r²SCAN gives Zn at the Σ11 (332)[1-10] symmetric tilt grain boundary in fcc Cu (substituting on the most open Cu site, one solute atom per 1.20 nm²) (remark: this method missed its lab check) a segregation energy from a substitutional site in bulk Cu (negative if bound) of -0.13 eV.